Simulation summary

We ran DFT-HSE06 on Ga-site vanadium in tetragonal Ga2S2Te (space group I41md, no. 109) (1-in-12 replacement) and found that its calculated HOMO-LUMO energy gap ΔE_HL is 2.004 eV, its total spin moment per cell is 2 μB and its maximum site-projected spin moment is 1.855 μB. We ran DFT (LDA) on Si-site In (In_Si) in trigonal SiSb4Te7 (space group P-3m1, no. 164) (1-in-4 replacement) and found that its calculated HOMO-LUMO energy gap ΔE_HL is 0.000 eV. We ran r²SCAN+rVV10 on a neutral As-site vacancy (V_As) (site 1 of 5) in triclinic Ga4Al2As5Sb (space group P1, no. 1) (supercell of 24 atoms) and found that its calculated HOMO-LUMO energy gap ΔE_HL is 0.000 eV. We ran optB88-vdW on Ir substituting for Si (site 2 of 2) in FeSi2 (space group Cmce) (1 in 16) and found that its calculated HOMO-LUMO energy gap ΔE_HL is 0.016 eV. We ran vdW-DF2 on Mn-site Fe (Fe_Mn) (8-fold site) in monoclinic VMn2Se3 (space group Pm, no. 6) (1-in-8 replacement) and found that its calculated HOMO-LUMO energy gap ΔE_HL is 0.000 eV. We ran HISS on CsK11Ga12H12 (space group C2/m) (middle pair) (remark: doubtful) and found that its calculated HOMO-LUMO energy gap ΔE_HL is 0.189 eV. We ran DFT-PBEsol on Mg-site Pt (Pt_Mg) in wurtzite MgSe (1-in-24 replacement) and found that its calculated HOMO-LUMO energy gap ΔE_HL is 0.326 eV. We ran DD-RSH-CAM on a neutral K-on-Pb antisite defect (K_Pb) in monoclinic K2PbHfSe4 (space group P2/m, no. 10) (supercell of 32 atoms) and found that its calculated HOMO-LUMO energy gap ΔE_HL is 0.000 eV. When Cr-site Ga (Ga_Cr) in triclinic BaCrP2O7 (space group P-1, no. 2) (1-in-4 replacement) is calculated with DFT-r2SCAN (remark: doubtful: two programs disagree under PBEsol), the calculated HOMO-LUMO energy gap ΔE_HL is 1.132 eV. We ran DFT-PBEsol on hexagonal In2AlAs3 (space group P63mc, no. 186) and found that its calculated HOMO-LUMO energy gap ΔE_HL is 0.198 eV. When Cl substituting for Se (site 2 of 4) in WMo3Se8 (space group P-6m2) (4.17% Cl) is calculated with GFN1-xTB (tight binding) (remark: doubtful: it relaxed to a cell whose proportions differ from the given one's by over 8%), the calculated HOMO-LUMO energy gap ΔE_HL is 0.000 eV. When a neutral As-on-Al antisite defect (As_Al) (site 7 of 7) in rhombohedral Al7P4As2Sb (space group R3m, no. 160) (supercell of 56 atoms) is calculated with r²SCAN+D4, the calculated HOMO-LUMO energy gap ΔE_HL is 0.156 eV. We ran vdW-DF3-opt1 on trigonal Ga2Al4AsSb5 (space group P3m1, no. 156) and found that its calculated HOMO-LUMO energy gap ΔE_HL is 0.152 eV. We ran DFT-HSE06 on a neutral Al-site vacancy (V_Al) (site 3 of 3) in tetragonal Al6PAs5 (space group P-4m2, no. 115) (supercell of 48 atoms) and found that its calculated HOMO-LUMO energy gap ΔE_HL is 0.000 eV. We ran r²SCANh on Cr substituting for Sn in orthorhombic SrSnO3 (space group Pnma) (1 in 8) and found that its calculated HOMO-LUMO energy gap ΔE_HL is 2.005 eV, its total spin moment per cell is 2 μB and its maximum site-projected spin moment is 1.815 μB. We ran DFT-PBEsol on Ca-site Ru (Ru_Ca) in rock-salt CaO (space group Fm-3m, no. 225) (1-in-16 replacement) and found that its calculated HOMO-LUMO energy gap ΔE_HL is 1.600 eV.